ZnCo4Sc [F-43m], +1.5% uniaxial strain along [111]
functional: PBEsol
lowest optical-branch frequency at the BZ center (negative for an imaginary mode): 130.1 cm^-1

AuAsO4 [C2/c]
functional: r2SCAN
lowest optical-branch frequency at the BZ center (negative for an imaginary mode): 84.38 cm^-1
direction-averaged lattice contribution to the thermal conductivity at 300 K: 9.728 W/m·K
directionally averaged lattice thermal conductivity at 300 K without isotope scattering: 9.732 W/m·K

BiVBaO6 [P312]
functional: PBEsol
lowest optical-branch frequency at the BZ center (negative for an imaginary mode): -72.15 cm^-1

WGe2 [I4/mmm], -0.5% uniaxial strain along [110]
functional: PET-MAD-S 1.6 (machine-learned potential)
lowest optical-branch frequency at the BZ center (negative for an imaginary mode): 167.6 cm^-1

omega-phase Ti, +1.2% uniaxial strain along [1-100]
functional: PBEsol
lowest optical-branch frequency at the BZ center (negative for an imaginary mode): 140.4 cm^-1

ordered AuIn0.5Ga0.5S2 [I-4], on the lattice of Ag2InGaS4
functional: PBEsol
lowest optical-branch frequency at the BZ center (negative for an imaginary mode): -27.68 cm^-1

wurtzite GaAs [P63mc], +3% biaxial strain in the (11-20) plane, other dimensions held
functional: r2SCAN
lowest optical-branch frequency at the BZ center (negative for an imaginary mode): 64.30 cm^-1

Al2Ga4As5Sb [P3m1]
functional: r2SCAN
lowest optical-branch frequency at the BZ center (negative for an imaginary mode): 37.89 cm^-1